We ran MACE-MPA-0 (machine-learned potential) on NaSr4Ta3O12 in Im-3m, cubic and found that its polycrystalline Poisson's ratio ν (Hill average) is 0.255, its polycrystalline longitudinal sound velocity is 5.882 km s⁻¹, its aggregate shear-wave velocity V_S is 3.373 km s⁻¹ and its Debye temperature (elastic) is 464.4 K.